Calculated properties

Crystal	Symmetry	System	Functional	Remark	Result	experimental value
ordered ZrAgAl0.75Ga0.25	Imm2, orthorhombic	-	DFT (r2SCAN)	doubtful: the cell and its end members may not have kept one structure	excess enthalpy over a mechanical mixture of P-6m2 ZrAgAl and P-6m2 ZrAgGa -0.247 meV per atom	-
Al2Sc2AsS3	Imm2, orthorhombic	-	DFT (PBEsol)	-	polycrystalline longitudinal sound velocity 5.684 km s⁻¹; polycrystalline transverse sound velocity 2.988 km s⁻¹; Debye temperature from elastic constants 382.1 K	-
PtRu	P4/mmm, tetragonal	-	DFT (LDA)	-	lowest optical phonon frequency at Γ (imaginary shown as negative) 164.1 cm^-1	-
AlZnCa	P-62m, hexagonal	-	HISS	-	average DOS within approximately ±0.2 eV of the Fermi level 0.331 states/eV per atom	-
Al3Ga2TlAs6	P3m1, trigonal	-	hybrid DFT (HSE06)	-	electron effective mass 0.07 m_0	-
MgBa2Se2I2	I4/mmm, tetragonal	-	DFT (r2SCAN)	-	ρ_calc 4.855 g/cc; average nearest-neighbor distance 2.995 angstrom; cell length a 5.212 angstrom; length of lattice vector c 17.89 angstrom; mean distance between the selenium site and the 2 closest atoms 2.606 angstrom	-
Bi3SbS3Te3	Pm, monoclinic	-	SevenNet-0+D3(BJ) (machine-learned potential)	-	lowest optical phonon frequency at Γ (imaginary shown as negative) -28.92 cm^-1	-
Mg2SiO4	I-42d, tetragonal	-	hybrid DFT (HSE06)	-	calculated band gap 6.39 eV	Mg2SiO4 (forsterite, Pnma): band gap 8.8 eV (298 K, approximate value)
TiAgAl6	P4/mmm	on the lattice of TiCuAl6	rMS-RPBEl	-	average DOS within approximately ±0.2 eV of the Fermi level 0.560 states/eV per atom	-
TiSiO4	I-4, tetragonal	-	DFT (PBEsol)	-	bulk modulus B0 108 GPa	-
Ga3CdRh2	Fmmm, orthorhombic	-	hybrid DFT (HSE06)	-	bulk modulus B0 123 GPa	-
Y2ZnGeO6	R3	-	DFT (PBEsol)	-	elastic stiffness constant C33 128.6 GPa; elastic stiffness constant C44 52.90 GPa; Poisson's ratio (Voigt–Reuss–Hill average) 0.304; polycrystalline longitudinal sound velocity 5.854 km s⁻¹; polycrystalline transverse sound velocity 3.107 km s⁻¹; Debye temperature from elastic constants 459.8 K	-
ordered Mg0.4Cd0.6Se0.4Te0.6	Imm2, orthorhombic	at 8 GPa	DFT (r2SCAN)	-	average electronic part of the relative permittivity 6.024; directionally averaged long-wavelength refractive index 2.454	-
Al3Ru2Ca	P4/mmm, tetragonal	-	DFT (PBEsol)	-	bulk modulus B0 111 GPa	-
ordered Zn0.75Cd0.25O2	R-3, rhombohedral	-	hybrid DFT (HSE06)	-	ρ_calc 5.829 g/cc; average nearest-neighbor distance 1.687 angstrom; cell length a 7.049 angstrom; length of lattice vector c 8.669 angstrom; average nearest-neighbor distance around Zn (CN = 6) 2.127 angstrom; average nearest-neighbor distance around Cd (CN = 6) 2.267 angstrom	-
BaNaSF	P4/nmm, tetragonal	+2.4% uniaxial strain along [001]	PBEsol+D3(BJ)	-	total energy per atom referenced to zero strain 1.735 meV per atom; stress along the uniaxial loading direction (positive for tension) 1.104 GPa	-